a missing nitrogen atom with 2 added fluorine atoms near the interface of SiO2 with the polar faces of GaN (1.3 Å deep in GaN, interface 1, Ga-face (0001) GaN/SiO2) was studied in hybrid DFT (HSE06) (remark: one site in one model; the defect moves or rebonds away from this site; includes a wider rearrangement of the stack; not checked against measurements), where its binding energy (positive if bound) relative to 2 separate atoms of interstitial F 4.9 Å into the GaN (Fermi level at the CBM of GaN) equals 5.31 eV.